Relaxed structures from a DFT study of B on Ge's site at the 90° Shockley partial in Ge (Fd-3m)

They can include metastable forms and reference structures, such as a clean host or a free molecule. Learned potentials proposed many of the starting structures, and made any amorphous part.

The defect in the dipole's cell (BGe575), relaxed in r2SCAN:
576
Lattice="19.6666 -19.7399 -0.006 21.9507 19.7399 -0.0039 0 0 16.0607" pbc="T T T"
Ge 17.184 -13.557 0.049
Ge 24.115 -13.544 0.039
Ge 19.496 -12.735 0.037
Ge 26.384 -12.664 0.027
Ge 12.455 -10.284 0.035
Ge 14.794 -9.448 -0.002
Ge 32.075 6.044 0.046
Ge 27.414 9.454 -0.002
Ge 29.753 10.288 0.033
Ge 15.821 12.71 0.03
Ge 22.708 12.748 0.039
Ge 18.093 13.569 0.041
Ge 25.021 13.566 0.048
Ge 21.94 -16.849 0.101
Ge 17.288 -16.02 0.094
Ge 7.798 -6.947 0.056
Ge 10.131 -6.042 0.05
Ge 10.119 -3.518 0.072
Ge 32.896 -3.146 0.076
Ge 5.272 -2.869 0.116
Ge 36.933 2.875 0.107
Ge 9.04 3.032 0.116
Ge 32.084 3.522 0.065
Ge 4.545 3.738 0.101
Ge 34.406 6.951 0.05
Ge 17.99 16.025 0.096
Ge 24.914 16.03 0.095
Ge 20.262 16.866 0.103
Ge 39.621 -0.411 0.197
Ge 2.585 0.426 0.204
Ge 4.938 -0.407 0.269
Ge 37.267 0.415 0.264
Ge 32.699 -0.713 0.529
Ge 9.486 0.654 0.549
Ge 30.338 -0.718 1.464
Ge 11.862 0.67 1.49
Ge 30.014 -3.156 1.618
Ge 27.66 -3.745 1.843
Ge 16.448 -0.41 1.762
Ge 23.406 -0.405 1.822
Ge 18.809 0.415 1.824
Ge 25.767 0.417 1.755
Ge 29.779 -10.21 1.93
Ge 25.237 -6.984 1.936
Ge 32.054 -7.021 1.871
Ge 20.667 -6.161 1.94
Ge 27.533 -6.179 1.899
Ge 20.784 -3.697 1.899
Ge 13.732 -3.628 1.898
Ge 16.135 -2.861 1.891
Ge 23.119 -2.859 1.885
Ge 19.1 2.869 1.887
Ge 26.077 2.867 1.889
Ge 12.307 3.052 1.861
Ge 28.481 3.631 1.895
Ge 21.433 3.708 1.897
Ge 14.618 3.763 1.874
Ge 14.675 6.205 1.917
Ge 21.543 6.173 1.942
Ge 16.977 7.003 1.939
Ge 10.122 7.114 1.933
Ge 12.42 10.294 1.918
Ge 22.957 -12.728 2.039
Ge 15.97 -10.273 2.01
Ge 22.922 -10.271 1.991
Ge 18.3 -9.454 1.995
Ge 11.288 -9.424 2.044
Ge 25.212 -9.427 1.977
Ge 18.336 -6.986 1.952
Ge 11.304 -6.913 2.046
Ge 34.343 -6.234 2.038
Ge 13.663 -6.114 1.958
Ge 34.225 -3.802 2.036
Ge 28.545 6.117 1.959
Ge 7.852 6.265 2.045
Ge 30.904 6.916 2.041
Ge 23.874 6.996 1.951
Ge 16.995 9.45 1.981
Ge 30.919 9.427 2.042
Ge 23.906 9.463 1.996
Ge 19.288 10.288 1.994
Ge 26.237 10.278 2.01
Ge 19.246 12.746 2.04
Ge 18.479 -16.847 2.109
Ge 20.772 -16.017 2.1
Ge 13.666 -13.594 2.067
Ge 20.663 -13.559 2.051
Ge 15.992 -12.749 2.05
Ge 6.586 -6.147 2.07
Ge 6.505 -3.67 2.11
Ge 36.465 -2.889 2.082
Ge 8.825 -2.767 2.12
Ge 33.375 2.751 2.103
Ge 5.689 2.9 2.12
Ge 35.693 3.667 2.099
Ge 7.911 3.832 2.11
Ge 26.211 12.753 2.05
Ge 21.541 13.571 2.052
Ge 21.428 16.031 2.102
Ge 23.722 16.858 2.111
Ge 1.468 -0.415 2.205
Ge 40.737 0.427 2.197
Ge 36.146 -0.436 2.291
Ge 6.049 0.446 2.3
Ge 8.43 -0.324 2.486
Ge 33.755 0.298 2.454
Ge 29.29 0.281 3.549
Ge 12.929 -0.309 3.573
Ge 26.889 -0.423 3.737
Ge 15.327 0.429 3.745
Ge 30.928 -3.909 3.807
Ge 26.587 -2.872 3.845
Ge 19.931 -0.416 3.838
Ge 22.285 0.426 3.836
Ge 28.632 -9.432 3.94
Ge 28.639 -7.013 3.915
Ge 30.957 -6.308 3.912
Ge 24.123 -6.145 3.937
Ge 17.287 -3.695 3.906
Ge 24.256 -3.685 3.884
Ge 19.648 -2.873 3.902
Ge 12.561 -2.76 3.898
Ge 29.652 2.741 3.883
Ge 15.669 2.877 3.873
Ge 22.568 2.883 3.902
Ge 17.988 3.699 3.897
Ge 24.928 3.704 3.902
Ge 11.257 3.939 3.893
Ge 18.09 6.16 3.942
Ge 11.26 6.342 3.929
Ge 13.57 7.062 3.921
Ge 13.564 9.488 3.931
Ge 26.373 -12.684 4.042
Ge 12.455 -10.285 4.05
Ge 19.465 -10.271 4.007
Ge 26.343 -10.249 3.99
Ge 14.793 -9.449 4.013
Ge 21.777 -9.443 3.993
Ge 14.825 -6.963 3.971
Ge 21.812 -6.981 3.952
Ge 17.179 -6.163 3.954
Ge 25.03 6.171 3.954
Ge 20.401 6.996 3.954
Ge 27.384 6.969 3.97
Ge 20.432 9.459 3.997
Ge 27.413 9.454 4.014
Ge 15.863 10.273 3.991
Ge 22.744 10.283 4.009
Ge 29.753 10.288 4.048
Ge 15.828 12.707 4.038
Ge 21.936 -16.853 4.117
Ge 17.286 -16.021 4.107
Ge 17.184 -13.558 4.064
Ge 24.106 -13.555 4.053
Ge 19.496 -12.736 4.052
Ge 7.798 -6.947 4.072
Ge 10.131 -6.042 4.066
Ge 10.119 -3.518 4.088
Ge 33.156 -3.035 4.103
Ge 5.272 -2.869 4.131
Ge 36.929 2.874 4.121
Ge 9.039 3.034 4.13
Ge 32.089 3.511 4.074
Ge 4.54 3.73 4.117
Ge 32.076 6.037 4.059
Ge 34.407 6.948 4.065
Ge 22.708 12.747 4.053
Ge 18.095 13.572 4.052
Ge 25.021 13.565 4.064
Ge 17.963 16.026 4.09
Ge 24.914 16.029 4.11
Ge 20.244 16.862 4.109
Ge 39.617 -0.413 4.209
Ge 2.583 0.423 4.219
Ge 4.938 -0.407 4.284
Ge 37.261 0.413 4.274
Ge 32.721 -0.657 4.553
Ge 9.485 0.655 4.564
Ge 30.347 -0.669 5.5
Ge 11.862 0.672 5.505
Ge 29.912 -3.052 5.839
Ge 16.448 -0.409 5.779
Ge 23.409 -0.405 5.836
Ge 18.811 0.415 5.84
Ge 25.77 0.416 5.77
Ge 29.774 -10.218 5.946
Ge 32.081 -7.079 5.938
Ge 27.537 -6.184 5.923
Ge 20.794 -3.697 5.909
Ge 27.598 -3.744 5.885
Ge 13.733 -3.627 5.915
Ge 16.138 -2.86 5.908
Ge 23.134 -2.861 5.891
Ge 19.1 2.869 5.903
Ge 26.08 2.866 5.902
Ge 12.306 3.054 5.876
Ge 28.486 3.62 5.904
Ge 21.434 3.708 5.913
Ge 14.617 3.768 5.886
Ge 14.672 6.211 5.926
Ge 10.12 7.108 5.95
Ge 15.972 -10.271 6.025
Ge 22.919 -10.272 6.007
Ge 18.302 -9.452 6.01
Ge 25.211 -9.43 5.993
Ge 18.338 -6.985 5.966
Ge 25.235 -6.984 5.951
Ge 20.67 -6.16 5.954
Ge 34.356 -6.245 6.05
Ge 13.663 -6.114 5.974
Ge 28.548 6.109 5.969
Ge 21.543 6.172 5.958
Ge 16.976 7.003 5.953
Ge 23.874 6.995 5.967
Ge 16.994 9.449 5.995
Ge 23.906 9.463 6.012
Ge 12.431 10.248 5.952
Ge 19.286 10.289 6.008
Ge 26.237 10.276 6.027
Ge 18.477 -16.848 6.124
Ge 20.77 -16.019 6.115
Ge 13.669 -13.589 6.082
Ge 20.662 -13.56 6.066
Ge 15.994 -12.746 6.065
Ge 22.956 -12.73 6.054
Ge 11.288 -9.425 6.059
Ge 11.304 -6.914 6.061
Ge 6.585 -6.147 6.085
Ge 34.284 -3.814 6.106
Ge 6.503 -3.671 6.126
Ge 36.508 -2.888 6.12
Ge 8.823 -2.768 6.135
Ge 33.38 2.769 6.126
Ge 5.687 2.897 6.135
Ge 35.699 3.675 6.115
Ge 7.91 3.828 6.126
Ge 7.85 6.26 6.061
Ge 30.906 6.912 6.054
Ge 30.92 9.425 6.056
Ge 19.247 12.748 6.054
Ge 26.211 12.752 6.067
Ge 21.542 13.571 6.066
Ge 21.419 16.03 6.109
Ge 23.716 16.856 6.122
Ge 1.466 -0.417 6.219
Ge 40.734 0.426 6.21
Ge 36.154 -0.435 6.31
Ge 6.048 0.444 6.316
Ge 8.429 -0.323 6.501
Ge 33.773 0.327 6.491
Ge 12.928 -0.308 7.588
Ge 29.289 0.306 7.591
Ge 26.888 -0.418 7.757
Ge 15.325 0.435 7.759
Ge 28.632 -7.02 7.941
Ge 30.948 -6.318 7.939
Ge 30.943 -3.918 7.91
Ge 17.296 -3.694 7.921
Ge 24.234 -3.685 7.913
Ge 19.662 -2.874 7.917
Ge 26.552 -2.864 7.889
Ge 12.559 -2.759 7.912
Ge 19.935 -0.417 7.853
Ge 22.289 0.423 7.852
Ge 29.652 2.757 7.911
Ge 15.665 2.885 7.889
Ge 22.571 2.88 7.917
Ge 17.987 3.7 7.912
Ge 24.932 3.701 7.918
Ge 11.257 3.937 7.909
Ge 11.26 6.339 7.946
Ge 13.575 7.044 7.944
Ge 19.465 -10.271 8.023
Ge 26.341 -10.251 8.007
Ge 14.795 -9.448 8.029
Ge 21.776 -9.444 8.01
Ge 28.631 -9.438 7.959
Ge 14.827 -6.962 7.986
Ge 21.812 -6.981 7.968
Ge 17.182 -6.163 7.969
Ge 24.124 -6.145 7.955
Ge 18.088 6.161 7.958
Ge 25.032 6.169 7.969
Ge 20.399 6.998 7.968
Ge 27.389 6.958 7.986
Ge 27.415 9.447 8.029
Ge 13.574 9.463 7.965
Ge 20.429 9.461 8.012
Ge 15.866 10.269 8.009
Ge 22.742 10.284 8.023
Ge 21.934 -16.855 8.132
Ge 17.287 -16.021 8.124
Ge 17.184 -13.558 8.079
Ge 24.105 -13.556 8.069
Ge 19.497 -12.735 8.068
Ge 26.372 -12.686 8.057
Ge 12.456 -10.284 8.066
Ge 7.798 -6.949 8.086
Ge 10.13 -6.043 8.081
Ge 10.119 -3.518 8.102
Ge 33.165 -3.023 8.133
Ge 5.266 -2.87 8.146
Ge 36.93 2.876 8.138
Ge 9.039 3.031 8.146
Ge 32.09 3.52 8.097
Ge 4.539 3.729 8.132
Ge 32.077 6.043 8.077
Ge 34.408 6.951 8.081
Ge 29.753 10.285 8.063
Ge 15.832 12.703 8.059
Ge 22.707 12.749 8.069
Ge 18.1 13.57 8.07
Ge 25.02 13.566 8.079
Ge 17.992 16.024 8.125
Ge 24.906 16.029 8.125
Ge 20.264 16.864 8.133
Ge 39.621 -0.412 8.226
Ge 2.58 0.422 8.234
Ge 4.936 -0.408 8.299
Ge 37.267 0.416 8.294
Ge 32.723 -0.646 8.576
Ge 9.485 0.653 8.58
Ge 30.349 -0.67 9.531
Ge 11.862 0.671 9.521
Ge 16.448 -0.408 9.79
Ge 25.773 0.415 9.795
Ge 27.538 -6.182 9.95
Ge 20.797 -3.696 9.934
Ge 27.6 -3.742 9.911
Ge 13.733 -3.627 9.927
Ge 29.915 -3.049 9.93
Ge 16.137 -2.86 9.918
Ge 23.137 -2.86 9.928
Ge 23.411 -0.406 9.855
Ge 18.81 0.415 9.852
Ge 19.1 2.869 9.916
Ge 26.081 2.865 9.922
Ge 12.306 3.054 9.893
Ge 28.489 3.613 9.937
Ge 21.434 3.708 9.926
Ge 14.617 3.768 9.908
Ge 15.973 -10.27 10.041
Ge 22.92 -10.272 10.023
Ge 29.774 -10.218 9.967
Ge 18.303 -9.452 10.026
Ge 25.211 -9.43 10.01
Ge 32.082 -7.08 9.963
Ge 18.339 -6.984 9.982
Ge 25.237 -6.983 9.97
Ge 20.671 -6.16 9.971
Ge 13.663 -6.114 9.988
Ge 28.549 6.105 9.993
Ge 14.671 6.212 9.955
Ge 21.543 6.173 9.971
Ge 16.976 7.003 9.971
Ge 23.874 6.995 9.98
Ge 10.12 7.108 9.966
Ge 16.994 9.448 10.014
Ge 23.906 9.463 10.026
Ge 12.431 10.247 9.973
Ge 19.286 10.289 10.026
Ge 26.237 10.277 10.039
Ge 18.477 -16.848 10.141
Ge 20.77 -16.018 10.131
Ge 13.669 -13.588 10.099
Ge 20.662 -13.559 10.082
Ge 15.995 -12.745 10.081
Ge 22.956 -12.729 10.07
Ge 11.288 -9.424 10.074
Ge 11.304 -6.913 10.075
Ge 34.358 -6.247 10.066
Ge 6.585 -6.147 10.099
Ge 34.288 -3.816 10.131
Ge 6.502 -3.671 10.139
Ge 36.511 -2.888 10.14
Ge 8.823 -2.768 10.149
Ge 33.381 2.768 10.147
Ge 35.699 3.675 10.133
Ge 7.91 3.828 10.142
Ge 7.85 6.26 10.077
Ge 30.906 6.913 10.073
Ge 30.919 9.425 10.072
Ge 19.247 12.747 10.074
Ge 26.211 12.752 10.08
Ge 21.541 13.571 10.083
Ge 21.42 16.03 10.139
Ge 23.717 16.856 10.145
Ge 1.466 -0.417 10.236
Ge 40.735 0.426 10.229
Ge 5.687 2.897 10.15
Ge 36.157 -0.435 10.326
Ge 6.048 0.444 10.33
Ge 8.428 -0.324 10.516
Ge 33.776 0.325 10.517
Ge 12.929 -0.309 11.603
Ge 29.303 0.27 11.643
Ge 26.893 -0.423 11.78
Ge 15.327 0.43 11.774
Ge 17.287 -3.694 11.934
Ge 24.261 -3.684 11.945
Ge 19.648 -2.872 11.931
Ge 26.594 -2.869 11.937
Ge 12.56 -2.76 11.927
Ge 19.931 -0.416 11.867
Ge 22.284 0.426 11.866
Ge 29.657 2.735 11.942
Ge 15.669 2.878 11.904
Ge 22.568 2.883 11.931
Ge 17.988 3.699 11.927
Ge 24.929 3.703 11.933
Ge 11.258 3.939 11.925
Ge 19.467 -10.27 12.039
Ge 26.344 -10.248 12.023
Ge 14.794 -9.448 12.044
Ge 21.779 -9.442 12.027
Ge 28.632 -9.431 11.977
Ge 14.826 -6.963 12.001
Ge 21.814 -6.98 11.984
Ge 28.64 -7.012 11.966
Ge 30.959 -6.311 11.967
Ge 17.18 -6.162 11.983
Ge 24.126 -6.143 11.974
Ge 30.935 -3.912 12.011
Ge 18.09 6.16 11.974
Ge 25.03 6.171 11.984
Ge 11.26 6.342 11.964
Ge 20.401 6.996 11.983
Ge 27.385 6.968 11.999
Ge 13.57 7.063 11.969
Ge 13.563 9.489 12
Ge 20.431 9.459 12.028
Ge 27.413 9.454 12.042
Ge 15.864 10.271 12.027
Ge 22.744 10.284 12.038
Ge 21.936 -16.853 12.147
Ge 17.287 -16.02 12.14
Ge 17.185 -13.557 12.095
Ge 24.106 -13.554 12.085
Ge 19.498 -12.735 12.083
Ge 26.374 -12.683 12.073
Ge 12.455 -10.284 12.081
Ge 7.798 -6.947 12.101
Ge 10.131 -6.042 12.096
Ge 10.119 -3.518 12.117
Ge 32.091 3.515 12.119
Ge 4.54 3.731 12.147
Ge 32.077 6.04 12.094
Ge 34.407 6.951 12.097
Ge 29.753 10.288 12.078
Ge 15.83 12.703 12.078
Ge 22.708 12.748 12.085
Ge 18.096 13.572 12.088
Ge 25.021 13.566 12.094
Ge 24.914 16.029 12.141
Ge 33.17 -3.034 12.157
Ge 5.272 -2.869 12.161
Ge 39.618 -0.411 12.244
Ge 2.583 0.423 12.249
Ge 36.93 2.876 12.156
Ge 9.039 3.034 12.162
Ge 17.967 16.026 12.16
Ge 20.247 16.863 12.157
Ge 4.937 -0.408 12.315
Ge 37.264 0.415 12.313
Ge 32.723 -0.656 12.594
Ge 9.485 0.655 12.594
Ge 11.862 0.671 13.535
Ge 30.355 -0.758 13.578
Ge 16.448 -0.41 13.807
Ge 25.766 0.417 13.808
Ge 20.783 -3.697 13.942
Ge 13.732 -3.627 13.943
Ge 16.135 -2.861 13.936
Ge 23.118 -2.858 13.932
Ge 23.405 -0.404 13.868
Ge 18.809 0.415 13.868
Ge 19.1 2.869 13.932
Ge 26.078 2.867 13.935
Ge 12.307 3.053 13.907
Ge 28.482 3.63 13.944
Ge 21.433 3.709 13.942
Ge 14.618 3.764 13.919
Ge 22.924 -10.269 14.04
Ge 29.777 -10.211 13.984
Ge 18.301 -9.453 14.04
Ge 25.215 -9.424 14.027
Ge 18.337 -6.985 13.996
Ge 25.241 -6.98 13.986
Ge 32.05 -7.02 14.033
Ge 20.667 -6.161 13.985
Ge 27.539 -6.171 13.973
Ge 13.663 -6.114 14.004
Ge 27.682 -3.736 13.954
Ge 28.545 6.117 14.002
Ge 14.675 6.205 13.964
Ge 21.543 6.173 13.987
Ge 16.977 7.003 13.986
Ge 23.874 6.996 13.996
Ge 10.121 7.114 13.983
Ge 16.996 9.45 14.03
Ge 23.906 9.463 14.041
Ge 12.418 10.295 14.009
Ge 19.288 10.288 14.04
Ge 20.772 -16.017 14.146
Ge 13.668 -13.59 14.114
Ge 20.664 -13.558 14.097
Ge 15.993 -12.746 14.096
Ge 22.958 -12.727 14.086
Ge 15.971 -10.271 14.056
Ge 11.288 -9.423 14.089
Ge 11.304 -6.913 14.091
Ge 34.346 -6.242 14.076
Ge 6.586 -6.147 14.115
Ge 35.696 3.673 14.149
Ge 7.852 6.265 14.093
Ge 30.904 6.917 14.087
Ge 30.919 9.428 14.086
Ge 26.237 10.278 14.055
Ge 19.246 12.746 14.089
Ge 26.211 12.753 14.096
Ge 21.541 13.572 14.098
Ge 21.428 16.031 14.149
Ge 18.479 -16.847 14.156
Ge 34.238 -3.817 14.188
Ge 6.505 -3.67 14.155
Ge 30.048 -3.16 14.167
Ge 36.47 -2.891 14.178
Ge 8.825 -2.767 14.165
Ge 40.737 0.428 14.243
Ge 33.381 2.758 14.166
Ge 5.689 2.9 14.166
Ge 7.911 3.832 14.158
Ge 23.723 16.858 14.156
Ge 1.468 -0.415 14.251
Ge 36.15 -0.434 14.345
Ge 6.049 0.446 14.346
Ge 8.429 -0.323 14.531
Ge 33.769 0.313 14.54
Ge 12.928 -0.309 15.618
Ge 29.291 0.309 15.613
Ge 26.89 -0.425 15.787
Ge 15.327 0.43 15.79
Ge 24.23 -3.685 15.942
Ge 19.649 -2.873 15.947
Ge 26.55 -2.875 15.917
Ge 12.56 -2.76 15.943
Ge 19.93 -0.417 15.883
Ge 22.283 0.426 15.882
Ge 29.647 2.76 15.942
Ge 15.668 2.878 15.919
Ge 22.568 2.882 15.947
Ge 17.988 3.699 15.943
Ge 24.928 3.704 15.948
Ge 11.258 3.938 15.94
Ge 26.366 -10.222 16.037
Ge 21.776 -9.444 16.04
Ge 28.658 -9.388 15.989
Ge 14.826 -6.963 16.016
Ge 21.809 -6.981 15.998
Ge 28.7 -6.96 15.971
Ge 17.179 -6.163 15.999
Ge 24.119 -6.144 15.986
Ge 30.949 -6.001 15.971
B 30.958 -3.912 15.96
Ge 17.287 -3.695 15.95
Ge 18.091 6.16 15.988
Ge 25.03 6.172 15.999
Ge 11.261 6.34 15.977
Ge 20.401 6.996 15.999
Ge 27.385 6.968 16.015
Ge 13.574 7.05 15.975
Ge 13.571 9.471 15.995
Ge 20.432 9.459 16.043
Ge 15.864 10.276 16.04
Ge 19.464 -10.271 16.053
Ge 22.744 10.283 16.054
